Computed values

According to r²SCAN+rVV10, LiGa2Al3Te2Se6 (space group C2, No. 5) has a volume of 25.7 Å^3/atom.
According to r2SCAN meta-GGA, CoCu6Ga8 (space group Pm-3m, No. 221) has a volume of 13.5 Å^3/atom.
According to r2SCAN meta-GGA, Ba8Hf3Ta4O24 (space group Cmmm) has a volume of 14.6 Å^3/atom.
At the r²SCAN+rVV10 level, CsAl2SbTe2 (space group P-4m2, No. 115) shows a volume of 33.9 Å^3/atom.